Within r2SCAN+rVV10, the reaction Hf(OiPr)4 → C12H27HfO4* + H* (by C-H scission; Hf(OiPr)4 = tetraisopropoxohafnium) on clean Ru(0001) (1.57 nm² cell) is found to have a Bader charge on the reacting Ru atom in the transition state of 0.03 e, a Bader charge on the reacting C atom in the transition state of 0.40 e and a Bader charge on the reacting H atom in the transition state of -0.03 e.
Within ωB97M-V without VV10//ωB97X-D3(BJ), gaseous AlH2(OEt) (name: ethoxodihydridoaluminium) is found to have a permanent electric dipole moment of 0.96 D.
An O atom (in C5H10O2; bonded to H and C) of reacted tBuCOOH (turned into C6H13O2 (with CH3 from the slab, on Si)) on SiO₂ (amorphous, Si-CH₃ coverage 4.1 nm⁻²) (coverage 0.69 per nm²) was studied in HSE06 ΔSCF on r2SCAN+rVV10 geometries (remark: not checked against measurements; one small patch, and a learned potential made the glass; other products may be lower), where its core-level O 1s binding-energy shift (relative to O bonded to H and C in gaseous tBuCOOH) equals -2.02 eV.
Within r2SCAN+rVV10//rev-vdW-DF2, the surface reaction CH₂C(CH₂)NH₂(ads) → CH₂C(CH)NH₂(ads) + H(ads) on the Mo/N-terminated (001) plane of β-Mo₂N (remark: the same calculation in rev-vdW-DF2 missed its lab check; the program warned about an electronic state) is found to have a barrier height from the adsorbed reactant to the transition state of 0.51 eV.
Within ωB97X-D3(BJ), gaseous Al(NMe2)2 (name: bis(dimethylamido)aluminium) is found to have a center–ligand internuclear distance R(Al–N) of 1.793 Å and a N–Al–N angle of 119 °.
single Sb atom on free-standing monolayer 1H-WS₂ with a V_WS6 vacancy complex (one W and its six S neighbours missing) (where it lands, in a periodic sheet of 74 atoms) was studied in r2SCAN+rVV10, where its top filled electronic level, measured from the vacuum level on the side where the atom sits equals -5.60 eV and its lowest unoccupied level relative to vacuum on the atom side equals -5.42 eV.
Within r2SCAN+rVV10 on rescaled PBEsol geometries, brittle cleavage parallel to the (111) crystallographic plane of Co (No. 225) (cut between atomic planes 2.00 Å apart) (remark: not checked against measurements) is found to have a Griffith work of fracture after relaxation in a 1×1 in-plane cell (both fracture surfaces together) of 5.52 J m-2, an unrelaxed cleavage energy (total for both faces) of 5.64 J m-2 and a maximum traction under rigid separation (estimated at the PBEsol peak-traction opening) of 40.4 GPa.
Within r2SCAN+rVV10, the reaction AlMe3 → AlMe2* + Me* (dissociative adsorption) on bare surface of amorphous InGaZnO₄ (1.16 nm² cell) (remark: one patch of a glass that a learned potential made) is found to have an E_HOMO − E_vac of the slab before the reaction step of -7.24 eV, an E_LUMO of the slab vs. vacuum (before the step) of -5.32 eV and a change in the cell's outward dipole (with the products adsorbed, from the surface before the step) of 0.13 e Å.